First-principles data

At the WC level, Ti2Cd (I4/mmm) (on the lattice of Ti2Ir) shows a density of states within about 0.2 eV of the Fermi level of 0.950 states/eV per atom and a mean Fermi velocity of 2.856 10⁵ m/s.